## dissociation of adsorbed AlHCl into adsorbed AlCl and H on Mo(110)
harmonic transition-state theory on optB88-vdW//rev-vdW-DF2 results
remark: the same calculation in rev-vdW-DF2 missed its lab check on barriers
lg(k_fwd/s⁻¹) at 200 °C: 11.6
lg(k_fwd/s⁻¹) at 300 °C: 11.9
lg(k_fwd/s⁻¹) at 400 °C: 12.1
log10(k_rev/s⁻¹) at 300 °C, per site at unit coverages: 10.5

## amorphous SiO2 with 4.1 OH per nm², reaction Ru(tmm)(CO)3 → Ru(tmm)(CO)2* + CO (Ru(tmm)(CO)3 = tricarbonyl(trimethylenemethane)ruthenium) at a full inhibitor layer of butanoic acid (bound by nPrCOOH + OH* → C4H7O2* + H2O; 3.4 per nm²), less one molecule per cell,, 1.45 nm² cell, gas at 10 Pa
transition-state theory on ωB97M-V//r2SCAN+rVV10 results
remark: not checked against measurements; an unconfirmed saddle; one patch of a glass that a learned potential made; the slab has a lower form; with estimated vibrations
log10 of the site-normalized net reaction rate in s⁻¹ at 150 °C, with competing channels neglected: -12.4
log10 of the site-normalized net reaction rate in s⁻¹ at 250 °C, with competing channels neglected: -10.4
log10 of the site-normalized net reaction rate in s⁻¹ at 350 °C, with competing channels neglected: -9.0

## rhombohedral ZnInGaO4 (R3m, No. 160), La substitutional on Ga, ordered model, q = 0, defect density 1e20 cm⁻³, orientational average
PBEsol (partly with r2SCAN force constants) + T-matrix and Boltzmann transport results
remark: the same calculation in r2SCAN missed its lab check; the real, disordered material conducts heat much less well
lattice thermal conductivity κL at 300 K for a boundary mean free path of 20 nm: 4.57 W/m-K
lattice thermal conductivity κL at 300 K for a boundary mean free path of 100 nm: 7.33 W/m-K
lattice thermal conductivity κL at 300 K for a boundary mean free path of 1000 nm: 11.9 W/m-K

## m-ZrO2, Al substitutional on Zr, net magnetization 1 μB (q = 0), 0 μB (q = -1)
HSE06 results
remark: the same atoms are lower as another defect; from an extrapolated curve; such values missed their lab check
relaxation energy in charge state 0, from the equilibrium geometry of charge state -1: 1.18 eV
mean number of phonons emitted (Huang–Rhys factor) on relaxing in charge state 0 from the charge -1 geometry: 29